First-principles data

GeSe in the amorphous state, one Ar atom, at one cell's lowest site, centred 2.75 Å from the nearest atom of the undisturbed glass, closest contact Ar to Ge 3.24 Å, at rest | r2SCAN+rVV10 (remark: a learned potential made the glass) | maximum guest harmonic frequency in the frozen-host approximation 150 cm-1 | 2nd largest harmonic wavenumber of the guest species with the host immobilized 100 cm-1 | 3rd highest harmonic frequency from the guest-only partial Hessian 90 cm-1